Calculated properties

Crystal	System	Method	Remark	Result
amorphous indium zinc oxide with an atomic In:Zn ratio of 1:2	In atom (neighbours O at 2.08, 2.16, 2.18, 2.21, 2.28 and 2.31 Å; nearest metal Zn at 3.04 Å; 4.99 Å from the defect) at an O vacancy (charge +1; the missing O was bonded to 4 Zn; nearest metals Zn at 1.9 Å, Zn at 1.9 Å, Zn at 2.0 Å, Zn at 2.4 Å and Zn at 3.4 Å)	LAK on r2SCAN geometries	a learned potential made the glass; it may ionize in a larger cell; this form is never the stable one in HSE06	local s spin magnetization inside the PAW sphere 0.002 electrons; p-projected spin density integrated over the atomic PAW sphere 0.001 electrons; spin-up minus spin-down d occupation in the atom's PAW sphere 0.001 electrons
(Li, Ga)-codoped ZnO in the rocksalt structure (8.33% and 8.33% of cation sites, respectively)	stress-free, Zn₄₀Li₄Ga₄O₄₈ SQS supercell, one configuration	HSE06 on r2SCAN+rVV10 geometries	not checked against measurements	valence band offset relative to the wurtzite phase (anion-aligned) -0.17 eV; conduction band minimum relative to that of the wurtzite phase, anion-aligned 0.39 eV